Simulation summary

the gas-phase dissociative electron attachment e⁻ + Mo(iPrCp)2H2 → Mo(iPrCp)H2⁻ + iPrCp by PBE0-D3(BJ)//ωB97X-D3(BJ) (remark: not checked against measurements; the double hybrid and the other functionals disagree; a ground state's spin is unsure) -> reaction threshold energy from thermochemistry at 0 K 3.85 eV
gas-phase dissociative ionization e⁻ + SnEtCl → SnEt + Cl⁺ + 2 e⁻ by PBE0-D3(BJ)//ωB97X-D3(BJ) (remark: not checked against measurements) -> reaction threshold energy from thermochemistry at 0 K 16.95 eV
process GeF2Br(g) + e⁻ → GeF2(g) + Br⁺(g) + 2e⁻ by B2GP-PLYP-D3(BJ)//ωB97X-D3(BJ) (remark: not checked against measurements) -> reaction threshold energy from thermochemistry at 0 K 12.75 eV
gas-phase dissociative electron attachment e⁻ + Ti(NH2)(NMe2) → Ti(NH2) + NMe2⁻ by B2GP-PLYP-D3(BJ)//ωB97X-D3(BJ) (remark: not checked against measurements; a structure keeps a stray imaginary mode) -> reaction threshold energy from thermochemistry at 0 K 3.15 eV
the gas-phase ion-pair formation e⁻ + ZrCl2(NEt2) → ZrCl2⁻ + NEt2⁺ (rearranged) + e⁻ by B2GP-PLYP-D3(BJ)//ωB97X-D3(BJ) (remark: not checked against measurements) -> reaction threshold energy from thermochemistry at 0 K 7.83 eV
gas-phase dissociative ionization e⁻ + SnMe2(NH2)2 → SnMe(NH2)2 + CH3⁺ + 2 e⁻ by CCSD(T)//ωB97X-D3(BJ) (remark: not checked against measurements) -> reaction threshold energy from thermochemistry at 0 K 12.69 eV
gas-phase ion-pair formation e⁻ + TiCl3(OPh) → TiCl2(OPh)⁺ + Cl⁻ + e⁻ by PBE0-D3(BJ)//ωB97X-D3(BJ) (remark: not checked against measurements; a ground state's spin is unsure) -> reaction threshold energy from thermochemistry at 0 K 8.42 eV
gas-phase reaction e + GaBr3(C2H4) → C2H4⁺ + GaBr3 + 2e by B2GP-PLYP-D3(BJ)//ωB97X-D3(BJ) (remark: not checked against measurements) -> reaction threshold energy from thermochemistry at 0 K 10.70 eV